HSE predicts that Cd on Ga's site next to interstitial H in wurtzite GaN (P63mc) (remark: shallow levels aren't counted) has a charge state with the lowest formation energy at every E_F in the gap of 0 e.
HSE gives the Al_Ga-Al_Zn associate in InGaZnO4 (P2/m) (long-range-ordered alloy) (remark: shallow levels aren't counted) a charge state with the lowest formation energy at every E_F in the gap of 1 e.
HSE predicts that the C_As-Si_Ga associate in CuAu-I ordered In0.5Ga0.5As (P-4m2) (long-range-ordered alloy) (remark: C_As–Si_Ga(0) can rearrange into a lower defect; shallow levels aren't counted) has a charge state with the lowest formation energy at every E_F in the gap of 0 e.
HSE predicts that the C_Si-Sn_Si associate in diamond cubic Si (remark: shallow levels aren't counted) has a charge state with the lowest formation energy at every E_F in the gap of 0 e.